## MnNi₅ [#65]
r2SCAN+rVV10 results
formation energy from the elements: -0.14 eV atom⁻¹

## CNb₂Pd [#166]
DFT-PBEsol results
formation energy from the elements: -0.47 eV atom⁻¹